Calculated properties

DFT (r2SCAN) gives substitutional Al_Ta in the a-SiO2-based stack between TaN(001) electrodes, O excess 4.0 nm⁻² (2.1 Å from the electrode's outer plane at interface 1, at a site bonded to 5 N + 1 O, 8.0×10¹³ per cm²) (remark: one site in one model; the defect moves or rebonds away from this site; includes another atom's leaving its site; not checked against measurements) a formation energy at the electrode's Fermi level (against fcc Al and bcc Ta) of -1.25 eV.

hybrid DFT (HSE06) gives Ti on Hf's site in a stack of amorphous HfO2 between Ru(0001) electrodes (2.8 Å from the electrode's outer plane at interface 1, at a site bonded to 5 O + 3 Ru, 10.5×10¹³ per cm²) (remark: one site in one model; includes a wider rearrangement of the stack; run without spin; a hybrid's energy for a metal is a doubtful reference; not checked against measurements) a formation energy at the electrode's Fermi level (against hcp Ti and hcp Hf) of 0.98 eV.